Calculated properties

MoCl5 adsorbed on a full inhibitor layer of dichlorodimethylsilane (bound by SiMe2Cl2 → SiC2H6* + 2 Cl*; 2.0 per nm²) on pristine W(110) (at a gas pressure of 10 Pa, in a 1.48 nm² simulation cell) was studied in transition-state theory on r2SCAN+rVV10 (remark: not checked against measurements; the inhibitors move aside, over an unknown barrier; with estimated vibrations), where its log10 θeq of the intact molecule at 400 °C, neglecting reactions equals 0.0.

Within PBEsol (partly with r2SCAN force constants) + T-matrix and Boltzmann transport, a Fe interstitial in C (Fd3̄m, No. 227) (charge state -1, 1 unpaired electron, free-carrier scattering neglected) (remark: the same calculation in r2SCAN missed its lab check on dopants that give free carriers; leaves out scattering by the defect's spin or reorientation; rough, as its spin state depends on the k-points; sensitive to a small gap between the defect's levels) is found to have a κL at room temperature with 1 × 10¹⁷ defects/cm³ of 2280 W m⁻¹ K⁻¹, a κph (T = 300 K, n_def = 1 × 10¹⁸ cm⁻³) of 2000 W m⁻¹ K⁻¹, a lattice thermal conductivity at room temperature for a defect concentration of 1 × 10¹⁹ cm⁻³ of 1070 W m⁻¹ K⁻¹ and a κ_latt(300 K) at a defect concentration of 1×10²⁰ cm⁻³ of 296 W m⁻¹ K⁻¹.

Within ωB97X-D3(BJ), ZnCl₂ + SiH₄ → Zn(SiH₃)Cl + HCl (silylation, gas phase) is found to have an activation entropy ΔS‡ at 298 K and 1 bar for the singlet pathway from isolated reactants of -106.2 J/(mol K) and a vibrational zero-point component of Δ‡H on the singlet PES referenced to the separated reactants of -5.9 kJ/mol.

Within r2SCAN+rVV10, a Ti interstitial in zinc-blende ZnTe is found to have a minimum Ti–Zn interatomic distance in charge state +2 of 2.79 angstrom and a minimum Ti–Zn interatomic distance in charge state +1 of 2.76 angstrom.

Within r2SCAN with HSE06 band edges, Mo on the Zr site in ordered PbZr₀.₅Ti₀.₅O₃ (R3m, No. 160) (Δμi = 0 for all elements, relative to the elemental phases) (remark: not checked against measurements) is found to have a defect formation energy with EF halfway between the VBM and CBM of 4.05 eV and a preferred defect charge q with the electron chemical potential at mid-gap of 2 e.

Within r2SCAN+rVV10, Si DB with Si_2O backbonding near the HfO₂/Si(001) interface (0.6 Å into the Si from interface 2, the lower (001) face of Si against HfO2, total charge 0, reaction: Si-H + H′2 → Si-H′ + HH′) (remark: one path at one site in one model; the products have a lower arrangement; the same calculation in HSE06 missed its lab check) is found to have an Ea,rev of 1.32 eV.

Within RPBE on r2SCAN geometries, the coherent twin boundary on (10-11) in Be (P63/mmc) (remark: not checked against measurements) is found to have a fault energy per unit area of 422 mJ/m².

the reaction TaCl₂(g) → TaCl(g) + Cl(g) was studied in B2GP-PLYP-D3(BJ)//ωB97X-D3(BJ) (remark: not checked against measurements; includes a large, rough spin-orbit shift; a ground state's spin is unsure; spin-contaminated), where its bond cleavage energy at 0 K equals 5.15 eV.

the elementary step CHC* + * → C2* + H* on Rh(211) was studied in harmonic transition-state theory on optB88-vdW//rev-vdW-DF2 (remark: the same calculation in rev-vdW-DF2 missed its lab check on barriers), where its log10 of the rate constant of the forward reaction in s⁻¹ at 200 °C equals 2.7, its log10 of the rate constant of the forward reaction in s⁻¹ at 300 °C equals 4.6, its log10 of the rate constant of the forward reaction in s⁻¹ at 400 °C equals 6.0 and its base-10 logarithm of the per-site reverse rate constant in s⁻¹ at 300 °C and unit coverages equals 7.2.

Within ωB97M-V//r2SCAN+rVV10, the reaction OH* + phenol → OPh* + H2O on a-SiO₂ (4.1 OH/nm²) (1.45 nm² of surface per supercell) (remark: not checked against measurements; one patch of a glass that a learned potential made; the slab has a lower form) is found to have a reaction energy to the adsorbed products, relative to the separated reactants of -0.76 eV, a ΔE_rxn (separated reactants → separated products) of -0.20 eV and a byproduct desorption energy, E_des of 0.56 eV.

Within rev-vdW-DF2, the reaction SiHF2* → SiF2* + H* on Si-terminated CoSi2(111) (remark: this method missed its lab check) is found to have an activation barrier relative to the adsorbed reactant of 0.33 eV.

Within r2SCAN with semicore states, an In atom (bonded to 6 O at 2.10 to 2.22 Å) in amorphous indium-zinc oxide (2:1 In:Zn) (non-defective cell, melt-quench realization 1) (remark: such values missed their lab check, which had only other elements; a learned potential made the glass) is found to have a ¹¹⁵In NQCC (C_Q) of -115 MHz.

Within r2SCAN+rVV10, CHF₃ on the bare iridium (111) surface (molecular adsorbate, areal density 0.98 nm⁻²) is found to have a Q_Bader(adsorbate), net of -0.04 e and a Φ(with adsorbate) − Φ(without adsorbate) of 0.12 eV.

the reaction Nb(CH3)Cl* → Nb(CH3)* + Cl* on Si-terminated NbSi2(10-12) was studied in r2SCAN+rVV10//rev-vdW-DF2 (remark: the same calculation in rev-vdW-DF2 missed its lab check), where its activation barrier relative to the adsorbed reactant equals 0.88 eV.

rocksalt MgO with 1 Mg replaced by Be in a supercell of 16 formula units (unstressed R3m structure, pseudo-cubic axes ordered a ≤ b ≤ c) was studied in r2SCAN+rVV10 (remark: this method missed its lab check), where its wavenumber of the soft transverse optical phonon polarised along a equals 414 cm⁻¹, its soft-mode frequency along the b axis equals 414 cm⁻¹, its c-axis soft-mode frequency equals 414 cm⁻¹, its soft-mode share of the a-axis lattice permittivity equals 0.26, its relative contribution of the soft mode to the lattice dielectric constant along b equals 0.26 and its soft-mode fraction of the ionic dielectric constant along c equals 0.26.

A Ga atom (neighbours O at 1.90, 1.92, 1.97 and 2.01 Å; nearest metal Ga at 2.90 Å; 1.92 Å from the defect) with the most spin in its sphere at an O vacancy (charge +1; the missing O was bonded to 3 Ga; nearest metals Ga at 1.7 Å, Ga at 1.9 Å, Ga at 2.2 Å, Ga at 3.4 Å and Ga at 3.5 Å) in amorphous indium-gallium oxide (1:5 In:Ga) was studied in LAK on r2SCAN geometries (remark: not checked against measurements; a learned potential made the glass; the isotropic part lacks core polarization; this form is never the stable one in HSE06), where its isotropic ⁶⁹Ga hyperfine interaction A_iso equals 1261 MHz, its ⁶⁹Ga hyperfine tensor eigenvalue closest to zero equals 1203 MHz, its ⁶⁹Ga hyperfine coupling Ayy (intermediate-magnitude principal value) equals 1205 MHz and its ⁶⁹Ga hyperfine principal value (largest in magnitude) equals 1375 MHz.